{"compound": "Al2BAs2Sb", "space_group": "Imm2", "method": "DFT (PBEsol)", "bulk modulus [GPa]": 80}
{"compound": "GeMg₄Se₅", "space_group": "I4/m", "method": "DFT (PBEsol)", "bulk modulus [GPa]": 65}